Simulation summary

Calculations on the Hf-Hf pair (HfLa–HfLa) in hexagonal lanthanum sesquioxide (charge +1, spin 1/2, about C1 symmetry, nucleus: La with 7 O at 2.39 to 2.63 Å, 4.01 Å from the atom with the most spin) with PBEsol on HSE06 geometries (remark: this charge is never the stable one; the isotropic part lacks core polarization) yield a ¹³⁹La isotropic hyperfine coupling constant of 20.8 MHz and an anisotropic ¹³⁹La hyperfine coupling constant b (A∥ = a + 2b) of 0.45 MHz.
Calculations on an O vacancy near the o-HfO2(100)/a-SiO2 interface (depth 3.0 Å in o-HfO2 (from interface 1), 4-fold Hf-coordinated site) with HISS (remark: one site in one model; the same calculation in HSE06 missed its lab check) yield an E(+2/+1) − Ev, orthorhombic HfO2 of 4.75 eV, an E(+1/0) − Ev, orthorhombic HfO2 of 4.87 eV and an E(0/-2) − Ev, orthorhombic HfO2 of 6.18 eV.
With RPBE, we obtain for hafnium volume diffusion in crystalline fcc rhodium (remark: the same calculation in r2SCAN missed its lab check) a sum of migration energy and any defect formation energy of 3.28 eV.
Calculations on a Ti atom (bonded to 5 N at 2.08 to 2.17 Å and 1 O at 2.09 Å; bonded to the added O; 4.4 Å into the electrode from the electrode's other outer plane) at interstitial O (2.4 Å into the electrode from the electrode's outer plane) in a stack of stack of HfO2 (monoclinic, (010) orientation) between TiN(001) electrodes with its oxygen content raised by 7.5 atoms/nm² with PBEsol ΔSCF on r2SCAN geometries (remark: atoms' shifts narrowly missed their lab check; one small model of the interface; includes a wider rearrangement of the stack) yield a Fermi-level-referenced Ti 2p3/2 binding energy (calibrated with one measured line) of 455.58 eV, a Ti 2p XPS peak shift on the binding-energy scale, measured from the mean position inside the defect-free electrode of 0.00 eV, a Ti 2p ΔBE (initial-state part, ref. mean BE inside the electrode without the defect) of 0.10 eV and a core-hole relaxation part of the Ti 2p chemical shift with respect to the average line inside the electrode in the pristine structure of -0.10 eV.
Calculations on SiO2(101)-supported Sn_4 (α-cristobalite phase, 2.4 –OSiMe3 and 2.4 –OH per nm² of surface) (minimum-energy configuration found, non-reacted with the surface) with HSE06+D3(BJ)//r2SCAN+rVV10 (remark: the same calculation in r2SCAN+rVV10 missed its lab check; may include a change of the surface itself) yield a mean adsorption energy per atom relative to free atoms (positive = exothermic) of 2.46 eV and an E_2 + E_2 − EN (adsorbed clusters, N the total number of atoms) of 3.23 eV.
Calculations on Au on Si's site next to interstitial C in diamond cubic Si (Fd-3m) (net spin 1 μB at charge 0 and 0 μB at charge -1) with r²SCAN (remark: the spin is unsure; the same atoms are lower as another defect; may be a broken-symmetry spin state; such energies were too low in their lab check) yield a vertical photoluminescence energy for electron capture at charge 0 of 0.31 eV, a vertical photoionisation energy for electron release from charge state -1 of 0.43 eV, a vertical photoluminescence energy for hole capture at charge -1 of 0.35 eV and a Franck-Condon photoionization energy for hole release from charge 0 of 0.47 eV.
Calculations on the reaction Al(C2H5)3* → Al(C2H5)2* + C2H5* on Al-terminated γ-TiAl(110) precovered with 2.9 CH3CH(CH3)O per nm² (supercell area of 1.37 nm²) with rev-vdW-DF2 (remark: the saddle has no imaginary mode on a rigid slab) yield a breaking Al-C bond distance at the TS of 2.56 Å, a net Bader charge of the adsorbate at the transition state of -0.81 e and an E_ZPE(TS) − E_ZPE(IS) of 0.00 eV.
Calculations on the transition state of the gas-phase protolysis Hf(CH3O)4 + CH3CH2OH → Hf(CH3CH2O)(CH3O)3 + CH3OH (singlet path) with ωB97X-D3(BJ) yield a Hf···O separation in the bond undergoing cleavage of 2.18 Å, a Mayer bond index of the breaking Hf···O bond of 0.53, a H···O separation in the bond undergoing cleavage of 1.20 Å, a Mayer bond index of the breaking H···O bond of 0.49, an incipient Hf–O bond distance of 2.19 Å and a Mayer bond order of the developing hafnium–oxygen bond of 0.52.
Calculations on a Ga atom (neighbours O at 1.85, 1.88 and 1.89 Å; H at 1.56 Å; nearest metal Ga at 2.92 Å; 1.56 Å from the defect) at interstitial H (charge -1; as H on metal; nearest metals Ga at 1.6 Å, Ga at 2.6 Å, Ga at 2.7 Å, Ga at 2.8 Å and Zn at 2.9 Å) in amorphous gallium zinc oxide with an atomic Ga:Zn ratio of 5:1 with r²SCAN (remark: not checked against measurements; a learned potential made the glass; usually not the lowest form at this charge; without the cell's charged background, about 0.2 eV higher per unit of positive charge; with the core hole its sign may differ) yield a ΔEB(Ga 1s, initial state) with respect to the pristine-film Ga average of 0.29 eV and an initial-state Ga 1s core-level binding energy shift relative to the same atom in the defect-free structure of 0.28 eV.
Calculations on an ordered monolayer of the carboxylic acid C13H26O2 (R-COOH → RCOO* + H*, R = dodecyl, H* on a surface anion) on bare tetragonal SrTiO3(001), TiO2-ended (packing density 4.95 molecules/nm², 3 per supercell) with rev-vdW-DF2 (remark: this kind of calculation missed its lab check; such tilts were far too large) yield a mean tilt angle θ of the tails relative to the surface normal of 31.3 °.
Calculations on the H-H pair (H_i–H_i) in cubic yttrium sesquioxide (Ia-3, #206) (charge 0, C1 symmetry, atom: the defect's H nearest to O, with 1 O and 3 Y as neighbours) with r²SCAN (remark: the structure may be metastable in r2SCAN) yield a largest wavenumber from the one-atom partial Hessian (rest of the lattice frozen) of 3312 cm^-1, a ν̃_E (intermediate-stiffness axis, all other atoms fixed) of 909 cm^-1 and an Einstein wavenumber along the softest principal axis (all other atoms fixed) of 749 cm^-1.
With r²SCAN, we obtain for Cr on Ga's site at the As core of the Lomer edge dislocation in GaAs (F-43m) (Burgers vector 1/2⟨110⟩, line along ⟨110⟩, glide plane (001), core structure: 5/7 ring, one defect per 16.0 Å of line) (remark: this method missed its lab check in Si; may be much too strong, as the cell's other dislocations add to the shear; includes the potential of a charged line, which depends on the cell; the crystal between the cell's cores is strongly sheared) a binding energy to the dislocation (positive = attractive) at a Fermi level 0.24 eV above the VBM of 0.77 eV and a binding energy to the dislocation (positive = attractive) at a Fermi level 0.37 eV above the VBM of 0.90 eV.
With r²SCAN, we obtain for C on O's site next to Y on Hf's site in HfZrO4 (Pc) (polar orthorhombic phase, Hf and Zr in alternate (001) planes, charge +1, on the O site with 2 Zr at 2.04 to 2.16 Å and 1 Hf at 2.13 Å) (remark: such values missed their lab check) an initial-state chemical shift of the oxygen 1s binding energy for one atom 2.9 Å from the centre of the defect, referenced to the perfect lattice of -0.22 eV, an initial-state chemical shift of the oxygen 1s binding energy for one atom 3.0 Å from the centre of the defect, referenced to the perfect lattice of 0.19 eV, an initial-state O 1s ΔBE referenced to the defect-free host (1 atom, distance to defect center 3.3 Å, algebraic minimum over 2 nonequivalent sites at that distance) of 0.15 eV, an initial-state chemical shift of the oxygen 1s binding energy, referenced to the perfect lattice, for the atom with the higher value of 2 distinct kinds lying 3.3 Å from the centre of the defect of 0.37 eV, an initial-state chemical shift of the oxygen 1s binding energy for one atom 3.6 Å from the centre of the defect, referenced to the perfect lattice of -0.16 eV and an initial-state chemical shift of the oxygen 1s binding energy for one atom 3.9 Å from the centre of the defect, referenced to the perfect lattice of 0.07 eV.
With PBEsol on r2SCAN geometries, we obtain for an Rh atom inserted into amorphous Zn2SiO4 (defect charge +1, EF at mid-gap, mean over cells (lowest-energy site in each)) (remark: not checked against measurements; a learned potential made the glass) an E_sol vs. bulk Rh of 1.69 eV and a solution energy (atomic Rh reference) of -4.99 eV.
With r2SCAN+rVV10, we obtain for the band of the Ge-H stretch of GeH bonded to three Ge (one mode per cell) at the reacting site after the step AsH3(g) → AsH2* + H* (at the two atoms of one dimer (bare Ge and bare Ge)) on clean Ge(001)-(2×1) surface (2.6 nm² surface cell) (remark: the product may have lower forms) a vibrational frequency in the harmonic approximation of 2053 cm^-1, a Morse-corrected vibrational frequency of 1971 cm^-1 and a harmonic freq. (deuterated, H → D) of 1461 cm^-1.
Calculations on substitutional Si on the Ru site at the Σ3 (112)[1-10] symmetric tilt grain boundary of CsCl-type RuAl (one segregated atom for every 0.87 nm² of boundary) with GGA-PBEsol (remark: not checked against measurements) yield an impurity segregation energy at the most favourable site with respect to a substitutional lattice site in bulk RuAl (negative = exothermic) of -0.78 eV.